DFT (r2SCAN) predicts that MgCr6Ge6 (space group #38) has a Cr 3d electron count per atom (filled states) of 5.1, a band center ε_3d − EF of occupied Cr states of -2.24 eV, a Ge 4s electron count per atom (filled states) of 1.4, a band center ε_4s − EF of occupied Ge states of -8.88 eV, a Ge 4p electron count per atom (filled states) of 3.0 and a band center ε_4p − EF of occupied Ge states of -3.37 eV. DFT (r2SCAN) gives Y3RhZn (space group #69) a ρλ along the worst axis of 38.5 ×10⁻¹⁶ Ω m². DFT (r2SCAN) gives Ta2Se2S (space group #11) a mean imaginary part of the interband dielectric function from 800 to 2500 nm of 17. hybrid DFT (HSE06) gives Mg3Mn4O7 (space group #71) a computed smallest valence-to-conduction band separation at the same k-point of 3.39 eV. GW (G0W0@r2SCAN) predicts that Ca5Al6O14 (pentacalcium trialuminate) (space group #36) has a computed smallest valence-to-conduction band separation at the same k-point of 7.22 eV, a spectral weight of the quasiparticle peak at the VBM of 0.79 and a quasiparticle renormalization factor Z at the CBM of 0.86. DFT (r2SCAN) predicts that LiCl·H2O (space group #63) has a ⟨V_Bader⟩(Li) of 3.5 Å3, a ⟨V_Bader⟩(O) of 17.0 Å3, a ⟨V_Bader⟩(H) of 2.0 Å3 and a ⟨V_Bader⟩(Cl) of 30.8 Å3. DFT (r2SCAN) predicts that Pr2CBr (space group #194) has a Vzz at the C nucleus of 0.59 ×10²¹ V/m², a C quadrupolar asymmetry parameter ηQ of 0.00, a Vzz at the Br nucleus of 7.65 ×10²¹ V/m², a Br quadrupolar asymmetry parameter ηQ of 0.00, a Br quadrupolar coupling constant CQ (absolute value) of 57.1 MHz and a highest NQR transition frequency for Br of 28.5 MHz. r2SCAN+rVV10 gives the 121Sb Mössbauer spectrum of Ba2In2Bi2Sb (space group C2/m) a δIS (Sb, rel. to InSb) of 0.82 mm/s, an e²qQ for Sb of -11.98 mm/s, a Vzz at the Sb nucleus of 27.3 ×10²¹ V/m² and a Sb quadrupolar asymmetry parameter ηQ of 0.02. DFT (r2SCAN) gives Pt2Zn (space group C2/m) an interband part of Im ε(ω) at a photon energy of 0.5 eV of 92, an interband part of Im ε(ω) at a photon energy of 0.75 eV of 64, an interband part of Im ε(ω) at a photon energy of 1 eV of 47, an interband part of Im ε(ω) at a photon energy of 1.25 eV of 34, an interband part of Im ε(ω) at a photon energy of 1.5 eV of 25 and an interband part of Im ε(ω) at a photon energy of 2 eV of 24. r2SCAN+rVV10 predicts that SbTe2Se6 (space group #12) has a shear modulus of elasticity of 14.0 GPa, a Young's modulus of elasticity of 36.6 GPa, a Poisson's coefficient ν of 0.31, a crystal density of 5.74 g/cc, a bulk modulus of 28.4 GPa and a universal elastic anisotropy index of 2.6. DFT (r2SCAN) predicts that Pa2TeO8 (space group #12) has a Pa 6d electron count per atom (filled states) of 1.5, a barycentre of the filled part of the Pa 6d band referenced to the valence band edge Ev of -3.35 eV, a Pa 5f electron count per atom (filled states) of 1.4, a barycentre of the filled part of the Pa 5f band referenced to the valence band edge Ev of -1.97 eV, a Te 5s electron count per atom (filled states) of 0.7 and a barycentre of the filled part of the Te 5s band referenced to the valence band edge Ev of -9.51 eV. DFT (r2SCAN) predicts that NiSn4 (space group #68) has an E_f of 0.00 eV/atom. r2SCAN+rVV10 predicts that Sn4Sb2TeSe (space group Fmm2) has an elastic stiffness constant C44 of 7.5 GPa, an elastic stiffness constant C55 of 32.3 GPa and an elastic stiffness constant C66 of 15.3 GPa. DFT (r2SCAN) gives CaY2Cu (space group P4/mmm) a Drude plasma energy ħΩ_p of 2.87 eV, a √⟨v_F²⟩ of 3.29 ×10⁵ m/s, a λ × ρ0 of 21.2 ×10⁻¹⁶ Ω m², a smallest principal plasma frequency of 2.71 eV, a Drude plasma energy (maximum over directions) of 3.17 eV and a ρ0λ along the best axis of 21.2 ×10⁻¹⁶ Ω m². DFT (r2SCAN) predicts that ZrNb2Ru5B2 (space group #65) has an interband part of Im ε(ω) at a photon energy of 3 eV of 32 and an interband part of Im ε(ω) at a photon energy of 5 eV of 16. DFT (r2SCAN) gives Ag4ZnIn (space group C2/m) a mean imaginary part of the interband dielectric function from 800 to 2500 nm of 30. hybrid DFT (HSE06) predicts that RbSrBiCl6 (space group #163) has a computed smallest valence-to-conduction band separation at the same k-point of 5.36 eV, a computed E_gap with SO coupling of 4.05 eV and a computed min. direct gap (incl. SOC) of 4.07 eV. r2SCAN+rVV10 predicts that RbReCl4 (space group #63) has an energy above the convex hull of 46 meV per atom, a cohesive energy per atom of 3.76 eV/atom, a crystal density of 4.45 g/cc and a formation energy per atom including spin-orbit coupling of -1.404 eV/atom. DFT (r2SCAN) gives AgPtSbS3 (space group #19) a me* of 0.96 m₀. DFT (r2SCAN) gives Hf3Ru4Ga (space group #166) a Drude plasma energy ħΩ_p of 4.03 eV, a √⟨v_F²⟩ of 4.87 ×10⁵ m/s, a λ × ρ0 of 16.1 ×10⁻¹⁶ Ω m², a smallest principal plasma frequency of 3.95 eV, a Drude plasma energy (maximum over directions) of 4.18 eV and a ρ0λ along the best axis of 14.9 ×10⁻¹⁶ Ω m². r2SCAN+rVV10 predicts that KYbBi (space group #129) has an effective mass of electrons in the (001) plane of 0.61 m₀ and an electron effective mass along the c axis of 0.59 m₀. DFT (r2SCAN) gives MnFe (space group #129) an interband part of Im ε(ω) at a photon energy of 0.5 eV of 76, an interband part of Im ε(ω) at a photon energy of 0.75 eV of 88, an interband part of Im ε(ω) at a photon energy of 1 eV of 66, an interband part of Im ε(ω) at a photon energy of 1.25 eV of 40, an interband part of Im ε(ω) at a photon energy of 1.5 eV of 25 and an interband part of Im ε(ω) at a photon energy of 2 eV of 20. DFT (r2SCAN) predicts that Ta2Mn21C6 (space group #42) has a nearest-neighbour bond length d(Mn–C) of 2.01 Å, a shortest Mn–Mn distance of 2.34 Å and a nearest-neighbour bond length d(Ta–Mn) of 2.53 Å. DFT (r2SCAN) predicts that ScAu4Zn2Al (space group R-3m) has an interband part of Im ε(ω) at a photon energy of 0.5 eV of 94, an interband part of Im ε(ω) at a photon energy of 0.75 eV of 69, an interband part of Im ε(ω) at a photon energy of 1 eV of 39, an interband part of Im ε(ω) at a photon energy of 1.25 eV of 24, an interband part of Im ε(ω) at a photon energy of 1.5 eV of 20 and an interband part of Im ε(ω) at a photon energy of 2 eV of 15.